Simulation summary

Q: What does r²SCAN give for BaNiC2 [P4/nmm]?
A: The ρ is 4.35 g/cm3, the signed distance to the hull of all other phases (positive above) is 29 meV atom⁻¹ and the cohesive energy (E_coh) is 5.61 eV/atom.

Q: What does r²SCAN+rVV10 give for ordered ZnBe4Se3.5S1.5 [P1]?
A: The ρ is 4.12 g/cm3, the signed distance to the hull of all other phases (positive above) is 33 meV atom⁻¹ and the cohesive energy (E_coh) is 4.11 eV/atom.

Task: estimate the r²SCAN result for hexagonal antiperovskite Ba3SbN [P63/mmc].
Answer: ρ 5.46 g/cm3, signed distance to the hull of all other phases (positive above) -123 meV atom⁻¹ and cohesive energy (E_coh) 3.78 eV/atom

Q: What does r²SCAN+rVV10 give for Nb3I7 [Cmce]?
A: The ρ is 5.56 g/cm3, the signed distance to the hull of all other phases (positive above) is 16 meV atom⁻¹ and the cohesive energy (E_coh) is 3.67 eV/atom.

Task: estimate the r²SCAN result for Ag3Au8 [C2/m].
Answer: ρ 16.43 g/cm3, signed distance to the hull of all other phases (positive above) 3 meV atom⁻¹, cohesive energy (E_coh) 3.30 eV/atom and density of states at the Fermi energy 0.26 per eV per atom

Q: What does r²SCAN give for dimanganese phosphide [Pnma]?
A: The ρ is 6.50 g/cm3, the signed distance to the hull of all other phases (positive above) is -52 meV atom⁻¹, the cohesive energy (E_coh) is 3.83 eV/atom and the density of states at the Fermi energy is 0.25 per eV per atom.
Experiment gives Mn2P (P-62m) a density of 6.333 g/cm³ (X-ray).

Task: estimate the r²SCAN result for Sr2IrTaO6 [P63/mmc].
Answer: ρ 8.15 g/cm3, signed distance to the hull of all other phases (positive above) 49 meV atom⁻¹ and cohesive energy (E_coh) 6.19 eV/atom

Task: estimate the r²SCAN result for BeGaAlSiN4 [I-4].
Answer: ρ 4.12 g/cm3, signed distance to the hull of all other phases (positive above) 31 meV atom⁻¹ and cohesive energy (E_coh) 5.50 eV/atom

Q: What does r²SCAN give for ZrPtAu [I4mm]?
A: The ρ is 14.82 g/cm3, the signed distance to the hull of all other phases (positive above) is 16 meV atom⁻¹, the cohesive energy (E_coh) is 5.89 eV/atom and the density of states at the Fermi energy is 0.35 per eV per atom.

Task: estimate the r²SCAN+U result for AgCrO4 [Cmcm].
Answer: ρ 4.38 g/cm3 and signed distance to the hull of all other phases (positive above) 42 meV atom⁻¹

Q: What does r²SCAN give for LiCuAlBS4 [Pc]?
A: The ρ is 2.93 g/cm3, the signed distance to the hull of all other phases (positive above) is 27 meV atom⁻¹ and the cohesive energy (E_coh) is 4.31 eV/atom.

Q: What does r²SCAN give for Mn3Al [Fm-3m]?
A: The ρ is 5.42 g/cm3, the signed distance to the hull of all other phases (positive above) is 26 meV atom⁻¹, the cohesive energy (E_coh) is 3.48 eV/atom and the density of states at the Fermi energy is 0.70 per eV per atom.

Task: estimate the r²SCAN result for Hf2Nb3AlSi2As [Pnma].
Answer: ρ 8.65 g/cm3, signed distance to the hull of all other phases (positive above) 65 meV atom⁻¹, cohesive energy (E_coh) 6.05 eV/atom and density of states at the Fermi energy 0.41 per eV per atom

Task: estimate the r²SCAN+U result for AgIn5V6O24 [P-1].
Answer: ρ 4.66 g/cm3 and signed distance to the hull of all other phases (positive above) 24 meV atom⁻¹

Task: estimate the r²SCAN result for MgBeHfO4 [Pnma].
Answer: ρ 6.13 g/cm3, signed distance to the hull of all other phases (positive above) 108 meV atom⁻¹ and cohesive energy (E_coh) 6.55 eV/atom

Task: estimate the r²SCAN+rVV10 result for SrMgTe2 [P2/m].
Answer: ρ 4.31 g/cm3, signed distance to the hull of all other phases (positive above) 92 meV atom⁻¹ and cohesive energy (E_coh) 3.63 eV/atom